DFT results

ordered InTe0.5Se0.5, atomically thin sheet, +1.5% equibiaxial in-plane strain by GGA-PBEsol (remark: doubtful) => electron affinity 4.64 eV
Li2MgSb2O7 [I4/mmm] by PET-OMAD-S+D3(BJ) (machine-learned potential) => volume 11.3 Å³/atom
Ca4Co5AsP4 [Cmcm] by GGA-PBE => magnetic moment 0.00 μB/atom
ordered Na2S0.5Se0.5 [P4/mmm], biaxially strained by -1% in the (001) plane by GW (G0W0@PBE) => theoretical smallest direct gap 3.944 eV
Al3PAs2 [Imm2], on the lattice of Ga3PAs2 by BLYP => electron effective mass 0.11 m_e
In2Ga5P7 [R3m] by GGA-PBE => theoretical smallest direct gap 1.007 eV
TiSSe, sheet by BLYP (remark: doubtful) => work function 5.12 eV
IrO2 [P42/mnm] by GGA-PBEsol => lattice constant a 4.472 Å, lattice constant c 3.154 Å, density 11.81 g/cm³, mean distance to the nearest neighbour 1.953 Å [measured: a = 4.49, c = 3.14 Å (rutile), density 11.7 g/cm³]